NaCu2VSe4 (#111), on the lattice of AgCu2VSe4 | HSE06 hybrid DFT | lowest Γ-point phonon frequency excluding acoustic modes (imaginary reported as negative): 24.16 1/cm
PdIn (#221), +2.25% uniaxial strain along [111] | HSE06 hybrid DFT | DOS near E_F (about ±0.2 eV): 0.266 states/eV per atom | average v_F: 12.94 10⁵ m/s | ΔE vs. the undeformed cell: 4.703 meV/atom | uniaxial stress (tension positive): 2.809 GPa